We ran HSE06 on ordered Na<sub>0.625</sub>Li<sub>0.375</sub> (space group No. 229) and found that its mean atomic volume is 31.2 Å^3/atom.
When a (100)-oriented surface of Co<sub>2</sub>YSi<sub>2</sub> (space group No. 139) (9.6 Å thick film) is calculated with SCAN+rVV10, the workfunction is 4.33 eV.
When a (10-10)-oriented surface of In<sub>3</sub>Cu<sub>2</sub>RhMg<sub>3</sub> (space group No. 189) (6.6 Å thick film) is calculated with r2SCAN, the surface energy is 0.90 J/m2.
We ran vdW-DF-C09 on a (100)-oriented surface of TiSc<sub>4</sub>O<sub>4</sub>Se<sub>4</sub> (space group No. 12) (19.7 Å thick film) (remark: doubtful) and found that its workfunction is 3.96 eV.
We ran r²SCAN+D3(BJ) on Sn<sub>3</sub>NbS<sub>8</sub> (space group No. 10) and found that its mean layer spacing is 5.880 angstrom.
We ran HSE06+D3(BJ) on V<sub>2</sub>ZrHfSe<sub>8</sub> (space group No. 12) and found that its maximum spin magnetic moment on a single atom is 1.667 μB.
We ran HSE06 on a (100)-oriented surface of Sc<sub>2</sub>Y<sub>2</sub>CSb<sub>2</sub> (space group No. 139) (6.7 Å thick film) (remark: doubtful: it includes the strain energy of another functional's geometry) and found that its surface energy is 1.09 J/m2.
We ran LDA on a (010)-oriented surface of Sc<sub>3</sub>P (space group No. 62) (12.4 Å thick film) and found that its N(E) within ~0.2 eV of E<sub>F</sub> is 1.271 states/eV per atom.
We ran HSE06 on Ga7P6As (space group R3) and found that its calculated largest spacing between adjacent energy levels near the Fermi level is 2.242 eV and its calculated energy gap between occupied and unoccupied states is 2.242 eV.
When neutral V$_{\mathrm{Ni}}$ (5-fold site) in intermetallic Y$_{2}$MnNi$_{3}$Ga$_{4}$ (space group P-4m2) (30-atom supercell, referenced to the pure elements) is calculated with PBEsol, the formation energy is 0.93 eV.
When Fe<sub>Ir</sub> in PtIrTe<sub>6</sub> (space group No. 148) (1 of 4 replaced) is calculated with PBEsol, the N(E) within ~0.4 eV of E<sub>F</sub> is 0.428 states/eV per atom.
When a neutral Si vacancy (site 1 of 3) in Ca2TiPt3Si4 (space group P-4m2) (40-atom cell) is calculated with r2SCAN, the mean outward relaxation of the nearest neighbours around the defect is 0.030 angstrom and the maximum host-atom displacement is 0.079 angstrom.
We ran M08-HX on LiLa2FeO6 (space group R-3) (remark: not the ground state) and found that its calculated largest spacing between adjacent energy levels near the Fermi level is 3.940 eV, its calculated energy gap between occupied and unoccupied states is 3.940 eV and its maximum spin magnetic moment on a single atom is 3.356 μB.
We ran PBEsol on neutral V<sub>Ag</sub> (4-fold site) in Ag<sub>6</sub>Ba<sub>2</sub>As<sub>5</sub> (space group No. 139) (cell size N<sub>atoms</sub> = 26) and found that its N(E) within ~0.4 eV of E<sub>F</sub> is 0.269 states/eV per atom.
We ran LDA on neutral Sc<sub>Se</sub> in ordered ScSe<sub>0.8</sub>S<sub>0.2</sub> (space group No. 87) (pure-element reservoirs, 30-atom supercell) (remark: doubtful: it includes the strain energy of another functional's geometry) and found that its formation energy is 5.65 eV.
When a (100)-oriented surface of FeCaO<sub>2</sub>Cl (space group No. 12) (18.7 Å thick film) is calculated with HSE03 (remark: not the ground state), the maximum spin magnetic moment on a single atom is 4.048 μB.